DFT results

* CH2CH(O)CCH* → CHCCH(CH)O* + H* on Rh(100): harmonic transition-state theory on optB88-vdW//rev-vdW-DF2 (remark: the same calculation in rev-vdW-DF2 missed its lab check on barriers) decadic logarithm of the forward rate coefficient in s⁻¹ at 200 °C 8.3, decadic logarithm of the forward rate coefficient in s⁻¹ at 300 °C 9.2, decadic logarithm of the forward rate coefficient in s⁻¹ at 400 °C 9.8, log10 of the reverse reaction rate per site in s⁻¹ at unit coverages and 300 °C 8.4
* the reaction Mo(CH2CHCH2)Cp(CO)2* → Mo(CH2CHCH2)(CO)2* + (Cp)* on Mo(111): harmonic transition-state theory on r2SCAN+rVV10//rev-vdW-DF2 (remark: the same calculation in rev-vdW-DF2 missed its lab check on barriers; the barrier may be far too high, as the path may not begin at the reactant's lowest pose; only an estimate, as no saddle converged) decadic logarithm of the forward rate coefficient in s⁻¹ at 200 °C -0.9, decadic logarithm of the forward rate coefficient in s⁻¹ at 300 °C 1.7, decadic logarithm of the forward rate coefficient in s⁻¹ at 400 °C 3.6, log10 of the reverse reaction rate per site in s⁻¹ at unit coverages and 300 °C -8.3, log10 γ at 300 °C, γ = reaction probability per gas-surface collision 0.0
* SiH4* → SiH3* + H* on Ru(10-15) precovered with 8.9 O/nm², 1.35 nm² surface supercell: harmonic transition-state theory on RPBE//rev-vdW-DF2 (remark: the layer rearranges into a higher form than its reference, and a lower one may exist; it may split as it lands; the search may have missed a lower arrangement of the layer; the saddle is mainly another motion than the bond's breaking) decadic logarithm of the forward rate coefficient in s⁻¹ at 200 °C 10.2, decadic logarithm of the forward rate coefficient in s⁻¹ at 300 °C 10.5, decadic logarithm of the forward rate coefficient in s⁻¹ at 400 °C 10.8
* the reaction IrO(CH2CHCHCH2)* → Ir(CH2CHCHCH2)* + O* on Ir(100): harmonic transition-state theory on RPBE//rev-vdW-DF2 decadic logarithm of the forward rate coefficient in s⁻¹ at 200 °C 4.8, decadic logarithm of the forward rate coefficient in s⁻¹ at 300 °C 6.2, decadic logarithm of the forward rate coefficient in s⁻¹ at 400 °C 7.1, log10 of the reverse reaction rate per site in s⁻¹ at unit coverages and 300 °C 4.0